Simulation summary

compound & system & method & remark & result \\
\hline
*O₃ → *O₂ + *O over Ir(211) & - & rev-vdW-DF2 & this method missed its lab check; it probably has a faster way to split; no saddle, as the path falls straight to the products & energy of the highest point on the proposed path relative to the gas-phase reactant -3.57 eV \\
gas-phase reaction Sr(NMe2)2 → Sr(NMe2) + NMe2 & - & r2SCAN-D4//PBE0-D3(BJ) & not checked against measurements & BDE at 298 K 228.9 kJ mol⁻¹ \\
amorphous InGaZnO4 (cooled at 3 K/ps) & O atom (bonded to 1 In and 2 Ga; 3.15 Å from the defect) at an O vacancy (charge 0; the missing O was bonded to 1 In and 2 Ga; nearest metals Ga at 1.5 Å, Ga at 1.7 Å, In at 2.4 Å, In at 3.2 Å and Ga at 3.6 Å) & DFT-r2SCAN & not checked against measurements; a learned potential made the glass; with the core hole its sign may differ & O 1s BE shift (initial state only) vs. mean O BE of the defect-free film 0.14 eV; initial-state ΔBE(O 1s) vs. the same atom without the defect -0.05 eV \\
substitutional defect Pt_Se in an unsupported 2H-WSe₂ sheet one monolayer thick & - & r2SCAN+rVV10 & not checked against measurements & formation energy when neutral (from fcc Pt and solid Se) 2.92 eV \\